Within r2SCAN+rVV10//rev-vdW-DF2, the elementary step CH₃CHCHC* → CH₃CCHC* + H* at the Ni/Si-terminated (111) surface of NiSi (remark: the same calculation in rev-vdW-DF2 missed its lab check) is found to have an activation energy (Ea) relative to the adsorbed reactant state of 0.80 eV. Within optB88-vdW//rev-vdW-DF2, the surface reaction Al(acac)I2(ads) → AlI₂(ads) + acac(ads) on IrAl(110) with Al/Ir termination (acac: acetylacetonate) (remark: the same calculation in rev-vdW-DF2 missed its lab check; the barrier may be far too high, as the path may not begin at the reactant's lowest pose; DFT didn't follow the whole path) is found to have an activation energy (Ea) relative to the adsorbed reactant state of 0.96 eV and an apparent activation barrier, referenced to the gas-phase reactant of -1.35 eV. Within rev-vdW-DF2, CH₃NC(CH₃)(O)NCH₃* dissociation into CH₃NC(CH₃)O* and CH₃N* on Ni(111) (remark: this method missed its lab check) is found to have an activation energy (Ea) relative to the adsorbed reactant state of 0.28 eV. Within rev-vdW-DF2, the dissociation of adsorbed Al(C₂H₅)₃ into adsorbed Al(C₂H₅)₂ and C₂H₅ on Cu-precovered, Al-terminated θ-CuAl₂(001) (21.9 Cu/nm²) (surface cell area 1.46 nm²) (remark: this method missed its lab check on clean surfaces' barriers; the surface itself rearranges; the layer rearranges into a lower form than its reference; an adsorbed state may be short-lived; the layer has a lower arrangement that the search missed; counts from the reactant's rearranged layer; the layer is metastable) is found to have an activation energy (Ea) relative to the adsorbed reactant state of 0.35 eV. CF₃C(O)₂CHC(CF₃)O* dissociation into CHC(CF₃)O* and CF₃C(O)O* on Ir(111) was studied in optB88-vdW//rev-vdW-DF2 (remark: the same calculation in rev-vdW-DF2 missed its lab check), where its activation energy (Ea) relative to the adsorbed reactant state equals 0.16 eV. Within rev-vdW-DF2, the reaction TiCpCl* → TiCl* + (Cp)* on Al-terminated γ-TiAl(110) (remark: this method missed its lab check; the saddle has no imaginary mode on a rigid slab) is found to have an activation energy (Ea) relative to the adsorbed reactant state of 1.75 eV. Within RPBE//rev-vdW-DF2, N₂O(ad) → N₂(ad) + O(ad) on EtCp/Ru(0001) (EtCp precoverage 1.9 × 10¹⁴ cm⁻²) (surface cell area 1.59 nm²) (remark: the barrier may be too high, as the path starts above the reactants' lowest state; the saddle has no imaginary mode on a rigid slab; the saddle is mainly another motion than the bond's breaking) is found to have an activation energy (Ea) relative to the adsorbed reactant state of 0.63 eV, a reverse barrier height, Eb,rev, from products at infinite separation on the surface of 3.23 eV and an apparent activation barrier, referenced to the gas-phase reactant of 0.55 eV. the decomposition of CHCC* to CH* + C2* on Si-terminated CoSi₂(111) with an overlayer of 16.1 Si atoms nm⁻² (surface cell area 1.12 nm²) was studied in r2SCAN+rVV10//rev-vdW-DF2 (remark: the same calculation in rev-vdW-DF2 missed its lab check on clean surfaces' barriers; the barrier may be too high, as the path starts above the reactants' lowest state; the surface itself rearranges), where its activation energy (Ea) relative to the adsorbed reactant state equals 2.56 eV and its transition-state energy relative to that on the clean surface, both referenced to the gas phase equals 1.92 eV. the reaction Ni(iPr-amd)2* → Ni(CH3CH(CH3)NC(CH3)NC(CH3)CH3)(iPr-amd)* + H* on Al/Ni-terminated NiAl(110) precovered with 21.9 Ni per nm² (1.64 nm² cell, iPr-amd: N,N'-diisopropylacetamidinate) was studied in r2SCAN+rVV10//rev-vdW-DF2 (remark: the same calculation in rev-vdW-DF2 missed its lab check on clean surfaces' barriers; may include the slab's own magnetism; the barrier may be far too high, as the path may not begin at the reactant's lowest pose; the surface itself rearranges), where its activation energy (Ea) relative to the adsorbed reactant state equals 1.01 eV. BH₂OH* dissociation into BH₂* and OH* on Mo(111) was studied in RPBE//rev-vdW-DF2, where its activation energy (Ea) relative to the adsorbed reactant state equals 0.27 eV and its apparent activation barrier, referenced to the gas-phase reactant equals -0.89 eV. Within rev-vdW-DF2, cyclo[CCCH₂CHCHCHCH₂CH]* + * → cyclo[CCCH₂CHCHCCH₂CH]* + H* over Rh(211) (remark: this method missed its lab check) is found to have an activation energy (Ea) relative to the adsorbed reactant state of 0.96 eV. the dissociation of adsorbed MoO₂Cl₂ into adsorbed MoO₂Cl and Cl on Mo/Si-terminated tetragonal MoSi₂(110) was studied in optB88-vdW//rev-vdW-DF2 (remark: the same calculation in rev-vdW-DF2 missed its lab check; it probably has a faster way to split), where its activation energy (Ea) relative to the adsorbed reactant state equals 0.31 eV and its apparent activation barrier, referenced to the gas-phase reactant equals -3.43 eV. Within rev-vdW-DF2, the reaction Ta((CH3)3CN)(NH3)* → Ta((CH3)3CNH)(NH2)* on N-terminated ε-TaN(10-11) (remark: this method missed its lab check; a much lower path may exist) is found to have an activation energy (Ea) relative to the adsorbed reactant state of 1.25 eV. CHCCHCHCC* → CHCCH* + CHCC* on Si-terminated PtSi(011) (b < a < c) was studied in r2SCAN+rVV10//rev-vdW-DF2 (remark: the same calculation in rev-vdW-DF2 missed its lab check), where its activation energy (Ea) relative to the adsorbed reactant state equals 2.34 eV. Within r2SCAN+rVV10//rev-vdW-DF2, the reaction CH3CH2CH2CH* → CH3CH2CH2C* + H* on Co(0001) (remark: the same calculation in rev-vdW-DF2 missed its lab check) is found to have an activation energy (Ea) relative to the adsorbed reactant state of 0.22 eV. the reaction COH* → OH* + C* on W(110) was studied in RPBE//rev-vdW-DF2, where its activation energy (Ea) relative to the adsorbed reactant state equals 0.83 eV. Within RPBE//rev-vdW-DF2, CH₃* decomposition to CH₂* + H* over Mo/N-terminated β-Mo₂N(001) is found to have an activation energy (Ea) relative to the adsorbed reactant state of 0.76 eV. Within optB88-vdW//rev-vdW-DF2, Al(N(CH₃)₂)Cl₂(ad) dissociation to AlCl₂(ad) + N(CH₃)₂(ad) over RuAl(100) (Al termination) (remark: the same calculation in rev-vdW-DF2 missed its lab check) is found to have an activation energy (Ea) relative to the adsorbed reactant state of 1.28 eV and an apparent activation barrier, referenced to the gas-phase reactant of -1.68 eV. Within r2SCAN+rVV10//rev-vdW-DF2, the surface reaction C₂H₅(a) → CH₃(a) + CH₂(a) on Si-terminated MnP-structured RhSi(011) (axes b < a < c) (remark: the same calculation in rev-vdW-DF2 missed its lab check) is found to have an activation energy (Ea) relative to the adsorbed reactant state of 2.33 eV. the elementary step Al(CH₃)Cl₂* → Al(CH₃)Cl* + Cl* at the Al/Sc-terminated (111) surface of Al₃Sc was studied in optB88-vdW//rev-vdW-DF2 (remark: the same calculation in rev-vdW-DF2 missed its lab check), where its activation energy (Ea) relative to the adsorbed reactant state equals 0.06 eV and its apparent activation barrier, referenced to the gas-phase reactant equals -1.67 eV. the reaction Al(CH3)* → Al* + CH3* on Al-terminated Al3Ta(110) was studied in optB88-vdW//rev-vdW-DF2 (remark: the same calculation in rev-vdW-DF2 missed its lab check), where its activation energy (Ea) relative to the adsorbed reactant state equals 0.56 eV. the reaction Ti(CH3CH(CH3)O)(NH)* → Ti(CH3CH(CH3)O)N* + H* on N/Ti-terminated TiN(100) was studied in optB88-vdW//rev-vdW-DF2 (remark: the same calculation in rev-vdW-DF2 missed its lab check; the barrier may be too low, as DFT didn't follow the whole path), where its activation energy (Ea) relative to the adsorbed reactant state equals 0.99 eV. the elementary step CH₃CHC* → CH₃CC* + H* at the Al/Co-terminated (110) surface of CoAl was studied in RPBE//rev-vdW-DF2, where its activation energy (Ea) relative to the adsorbed reactant state equals 0.79 eV. Within rev-vdW-DF2, the dissociation of SiI₂N(CH₃)₂* into SiIN(CH₃)₂* and I* on the Si-terminated TiSi(210) surface (lattice parameters b < c < a) (remark: this method missed its lab check) is found to have an activation energy (Ea) relative to the adsorbed reactant state of 0.06 eV.